Computed values

At the r²SCAN+rVV10 with HSE06 band edges level, the cubic InSb(110)/tetragonal Cu$_2$HgGeS$_4$(110) heterointerface shows a valence band offset of InSb with respect to Cu$_2$HgGeS$_4$ of 0.55 eV and a conduction band offset of InSb with respect to Cu$_2$HgGeS$_4$ of -0.45 eV.
According to r²SCAN+rVV10 with HSE06 band edges, R-3m KErTe2(10-14) on P-4m2 HgCdTe2(001) [zincblende (100)] (remark: 4f levels left out) has a valence band offset of KErTe$_2$ with respect to HgCdTe$_2$ of 0.07 eV and a conduction band offset of KErTe$_2$ with respect to HgCdTe$_2$ of 1.29 eV.
At the HSE06 level, the γ-AgI(110)/tetragonal HgCdTe$_2$(100) [zincblende (110)] heterointerface, coincidence cell 4 (remark: this method missed its lab check) shows a valence band offset of AgI with respect to HgCdTe$_2$ of -0.20 eV and a conduction band offset of AgI with respect to HgCdTe$_2$ of 1.62 eV.
At the r²SCAN+rVV10 with HSE06 band edges level, the cubic CuI(100)/tetragonal AlInAs$_2$(001) [zincblende (100)] heterointerface, coincidence cell 4 (remark: not checked against measurements) shows a valence band offset of CuI with respect to AlInAs$_2$ of 0.37 eV and a conduction band offset of CuI with respect to AlInAs$_2$ of 1.53 eV.